Q: What does r2SCAN+rVV10 give for the (2 2 1) Ti2MoIr surface in No. 225?
A: The work function is 4.0 eV.

Q: What does DFT-r2SCAN give for the (1 0 0) Cu3Au2 surface in No. 83?
A: The work function is 4.7 eV.